hexagonal wurtzite Al₀.₆₇Sc₀.₃₃N(0001) slab between the Ti-terminated (111) surfaces of two TiN electrodes shorted together, 8 cation planes thick, ordered alloy with zigzag chains of the rarer cation, rock-salt TiN strained to fit the film, abrupt single-domain model, with 2/3 N added for each outermost cation at its top interface, at the bottom electrode; TASK on r²SCAN+rVV10 geometries (remark: the same calculation in r2SCAN+rVV10 missed its lab check; the electrode is strained by up to 5.6%; an electrode reconstructed; includes any change in the interface's bonding); ΔΦB for electrons (P away from electrode − P toward electrode) -1.21 eV
Au(001)/P4mm-BaTiO₃(001)/Au(001) junction in short circuit, 17 cation planes thick, ending in TiO2, fcc Au strained to fit the film, abrupt single-domain model; RPBE on r²SCAN+rVV10 geometries (remark: the same calculation in r2SCAN+rVV10 missed its lab check; sensitive to the k-mesh; carriers spilled into the film in r2SCAN+rVV10, so barriers and fields reflect a pinned band edge, not the interface; includes any change in the interface's bonding); ΔΦB for electrons (P away from electrode − P toward electrode) 0.16 eV
shorted FeCAP made of (111)-oriented Pca21 HfO₂ and (0001)-oriented, molybdenum-terminated MoN electrodes, thickness 6 cation planes, NiAs-structured MoN strained in plane to the ferroelectric, atomically sharp interfaces, monodomain, polarization with respect to the cubic fluorite phase; LDA on r²SCAN+rVV10 geometries (remark: the same calculation in r2SCAN+rVV10 missed its lab check; the electrode is strained by up to 5.9%; includes any change in the interface's bonding); ΔΦB for electrons (P away from electrode − P toward electrode) 0.10 eV
a shorted capacitor of polar (Pca21) Hf0.5Zr0.5O2 (001) between O-ended IrO2(100) electrodes, 8 cation planes thick, ordered alloy, rutile IrO2 strained to fit the film, abrupt single-domain model, polarization counted from cubic fluorite; LDA on r²SCAN+rVV10 geometries (remark: the same calculation in r2SCAN+rVV10 missed its lab check; includes any change in the interface's bonding); ΔΦB for electrons (P away from electrode − P toward electrode) 1.62 eV
wurtzite-structured Al₀.₇₅Sc₀.₂₅N(0001) thin film with cobalt (0001) top and bottom electrodes shorted together, ordered-alloy slab of 8 cation planes, minority cations forming zigzag chains, hcp Co strained to be commensurate with the slab, abrupt single-domain approximation; PBEsol on r²SCAN+rVV10 geometries (remark: the same calculation in r2SCAN+rVV10 missed its lab check; an electrode reconstructed; includes any change in the interface's bonding); ΔΦB for electrons (P away from electrode − P toward electrode) -0.27 eV
W/o-Hf₀.₅Zr₀.₅O₂/W stack in short circuit ((001)-oriented Pca2_1 film, (110)-oriented metal), 8 cation planes thick, ordered alloy, bcc W strained to fit the film, abrupt single-domain model, polarization counted from cubic fluorite, with W in place of all the outermost cations and 1 O added for each outermost cation at its top interface, at the bottom electrode; RPBE on r²SCAN+rVV10 geometries (remark: the same calculation in r2SCAN+rVV10 missed its lab check; includes any change in the interface's bonding); ΔΦB for electrons (P away from electrode − P toward electrode) -0.41 eV
shorted TiN/BaTiO₃/TiN ferroelectric capacitor (tetragonal P4mm film, all layers (001)-oriented), 16 cation planes thick, ending in TiO2 below and BaO above, rock-salt TiN strained to fit the film, abrupt single-domain model, at the bottom electrode; TASK on r²SCAN+rVV10 geometries (remark: the same calculation in r2SCAN+rVV10 missed its lab check; the electrode is strained by up to 6.1%; carriers spilled into the film in r2SCAN+rVV10, so barriers and fields reflect a pinned band edge, not the interface; rough, as the potential in the film isn't linear; includes any change in the interface's bonding); ΔΦB for electrons (P away from electrode − P toward electrode) 0.06 eV
Pt(111)/wz-AlN(0001)/Pt(111) heterostructure under short-circuit conditions, ferroelectric: 8 cation layers, single domain, electrodes: FCC Pt strained to the ferroelectric, interfaces: abrupt; PBEsol with a finer k-mesh on r²SCAN+rVV10 geometries (remark: the same calculation in r2SCAN+rVV10 missed its lab check; an electrode reconstructed; includes any change in the interface's bonding); ΔΦB for electrons (P away from electrode − P toward electrode) 0.00 eV
short-circuited VN(111)/Hf₀.₅Zr₀.₅O₂(111)/VN(111) capacitor with a ferroelectric Pca2_1 film and V-terminated electrodes, tFE = 6 cation layers, ordered cations, B1-VN strained to the FE lattice, abrupt monodomain model, P vs. cubic fluorite; LDA on r²SCAN+rVV10 geometries (remark: the same calculation in r2SCAN+rVV10 missed its lab check; the electrode is strained by up to 6.9%; an electrode reconstructed; includes any change in the interface's bonding); ΔΦB for electrons (P away from electrode − P toward electrode) 0.10 eV
Ru/o-Hf₀.₅Zr₀.₅O₂/Ru stack in short circuit ((111)-oriented Pca2_1 film, (0001)-oriented metal), 6 cation planes thick, ordered alloy, hcp Ru strained to fit the film, abrupt single-domain model, polarization counted from cubic fluorite, with Y in place of all the outermost cations and 1/2 O removed for each outermost cation at its top interface, at the bottom electrode; r²SCAN+rVV10 (remark: this method missed its lab check; includes any change in the interface's bonding); ΔΦB for electrons (P away from electrode − P toward electrode) -0.23 eV; thick-film-scaled ΔΦB for electrons (P away from electrode − P toward electrode) -0.23 eV; λ_eff of the electrode/film interface -0.033 angstrom
Mo/o-Hf₀.₅Zr₀.₅O₂/Mo stack in short circuit ((001)-oriented Pca2_1 film, (111)-oriented metal), single-domain cation-ordered film of 8 cation layers, sharp interfaces, bcc Mo electrodes strained to the film lattice, P relative to cubic fluorite; r²SCAN+rVV10 (remark: this method missed its lab check; the electrode is strained by up to 6.3%; an electrode reconstructed; includes any change in the interface's bonding); ΔΦB for electrons (P away from electrode − P toward electrode) -0.79 eV; thick-film-scaled ΔΦB for electrons (P away from electrode − P toward electrode) -0.65 eV; λ_eff of the electrode/film interface -0.052 angstrom
a shorted capacitor of polar (Pca21) ZrO2 (001) between Ni-ended NiSi2(001) electrodes, 8 cation planes thick, fluorite-type NiSi2 strained to fit the film, abrupt single-domain model, polarization counted from cubic fluorite; LDA on r²SCAN+rVV10 geometries (remark: the same calculation in r2SCAN+rVV10 missed its lab check; the electrode is strained by up to 5.8%; includes any change in the interface's bonding); ΔΦB for electrons (P away from electrode − P toward electrode) -0.15 eV
hexagonal wurtzite Al₀.₆₇Sc₀.₃₃N(0001) slab between the N-terminated (111) surfaces of two ZrN electrodes shorted together, 8-cation-plane alloy slab with ordered zigzag chains of the minor cation, ZrN in the NaCl structure epitaxially strained to the slab, atomically abrupt contacts, no domain walls; PBEsol on r²SCAN+rVV10 geometries (remark: the same calculation in r2SCAN+rVV10 missed its lab check; an electrode reconstructed; includes any change in the interface's bonding); ΔΦB for electrons (P away from electrode − P toward electrode) 0.70 eV
Pt(001)/P4mm-PbTiO₃(001)/Pt(001) junction in short circuit, film: 17 cation layers, termination: PbO, biaxial strain: -1%, electrodes: Pt (fcc) strained to the film, model: abrupt single-domain; LDA on r²SCAN+rVV10 geometries (remark: the same calculation in r2SCAN+rVV10 missed its lab check; includes any change in the interface's bonding); ΔΦB for electrons (P away from electrode − P toward electrode) 0.41 eV
wurtzite Ga₀.₆₇Sc₀.₃₃N(0001) sandwiched between short-circuited N-terminated WN(0001) electrodes, 8-cation-layer monodomain film, minority cations ordered in zigzag chains, sharp interfaces, NiAs-structure WN electrodes strained to the film lattice; PBEsol on r²SCAN+rVV10 geometries (remark: the same calculation in r2SCAN+rVV10 missed its lab check; an electrode reconstructed; includes any change in the interface's bonding); ΔΦB for electrons (P away from electrode − P toward electrode) 0.44 eV
Pt(111)/wz-Al₀.₆₇Sc₀.₃₃N(0001)/Pt(111) heterostructure under short-circuit conditions, 6 cation layers thick, ordered alloy with minority cations in zigzag chains, fcc Pt strained to match the film, abrupt interfaces, single domain; spin-polarized r²SCAN+rVV10 on geometries relaxed without spin (remark: the same calculation in r2SCAN+rVV10 missed its lab check; the film is so thin that its interfaces distort its middle; includes any change in the interface's bonding); ΔΦB for electrons (P away from electrode − P toward electrode) -0.21 eV
a shorted capacitor of wurtzite AlN (0001) between W-ended WN(0001) electrodes, 8 cation planes thick, NiAs-type WN strained to fit the film, abrupt single-domain model; PBEsol on r²SCAN+rVV10 geometries (remark: the same calculation in r2SCAN+rVV10 missed its lab check; includes any change in the interface's bonding); ΔΦB for electrons (P away from electrode − P toward electrode) -0.71 eV
Pt/o-ZrO₂/Pt stack in short circuit ((001)-oriented Pca2_1 film, (111)-oriented metal), tFE = 8 cation layers, Pt (fcc) strained to the FE, abrupt interfaces, single domain, P referenced to Fm-3m fluorite; r²SCAN+rVV10 (remark: this method missed its lab check; the electrode is strained by up to 5.3%; an electrode reconstructed; includes any change in the interface's bonding); ΔΦB for electrons (P away from electrode − P toward electrode) -0.09 eV; thick-film-scaled ΔΦB for electrons (P away from electrode − P toward electrode) -0.08 eV; λ_eff of the electrode/film interface -0.007 angstrom
a shorted capacitor of tetragonal (P4mm) BaTiO3 (001) between SrO-ended SrRuO3(001) electrodes, 17 cation planes thick, ending in TiO2, at -0.6% biaxial strain, cubic perovskite SrRuO3 strained to fit the film, abrupt single-domain model; spin-polarized r²SCAN+rVV10 on geometries relaxed without spin (remark: the same calculation in r2SCAN+rVV10 missed its lab check; sensitive to spin; includes any change in the interface's bonding); ΔΦB for electrons (P away from electrode − P toward electrode) 0.87 eV
wurtzite-structured AlN(0001) thin film with ruthenium (0001) top and bottom electrodes shorted together, 12 cation planes thick, hcp Ru strained to fit the film, abrupt single-domain model; PBEsol with a finer k-mesh on r²SCAN+rVV10 geometries (remark: the same calculation in r2SCAN+rVV10 missed its lab check; sensitive to the k-mesh; includes any change in the interface's bonding); ΔΦB for electrons (P away from electrode − P toward electrode) -0.13 eV
a shorted capacitor of wurtzite GaN (0001) between Ta(110) electrodes, 8 cation planes thick, bcc Ta strained to fit the film, single domain; PBEsol on r²SCAN+rVV10 geometries (remark: the same calculation in r2SCAN+rVV10 missed its lab check; an interface reacted; carriers spilled into the film in r2SCAN+rVV10, so barriers and fields reflect a pinned band edge, not the interface; includes any change in the interface's bonding); ΔΦB for electrons (P away from electrode − P toward electrode) -1.29 eV
shorted FeCAP made of (001)-oriented Pca21 Hf₀.₅Zr₀.₅O₂ and (111)-oriented, titanium-terminated TiN electrodes, 8 cation planes thick, ordered alloy, rock-salt TiN strained to fit the film, abrupt single-domain model, polarization counted from cubic fluorite, with 1/6 O added for each outermost cation at its top interface, at the bottom electrode; spin-polarized r²SCAN+rVV10 on geometries relaxed without spin (remark: the same calculation in r2SCAN+rVV10 missed its lab check; sensitive to spin; includes any change in the interface's bonding); ΔΦB for electrons (P away from electrode − P toward electrode) 0.31 eV
a shorted capacitor of polar (Pca21) ZrO2 (001) between Ti(0001) electrodes, 8 cation planes thick, hcp Ti strained to fit the film, abrupt single-domain model, polarization counted from cubic fluorite; PBEsol with a finer k-mesh on r²SCAN+rVV10 geometries (remark: the same calculation in r2SCAN+rVV10 missed its lab check; includes any change in the interface's bonding); ΔΦB for electrons (P away from electrode − P toward electrode) 0.05 eV
short-circuited Rh/o-Hf₀.₅Zr₀.₅O₂/Rh heterostructure (polar Pca2_1 phase, all layers (111)-oriented), 8-cation-layer film, cation-ordered, fcc Rh electrodes strained to the film's lattice, monodomain, sharp interfaces, polarization referenced to the cubic fluorite phase; RPBE on r²SCAN+rVV10 geometries (remark: the same calculation in r2SCAN+rVV10 missed its lab check; includes any change in the interface's bonding); ΔΦB for electrons (P away from electrode − P toward electrode) -0.10 eV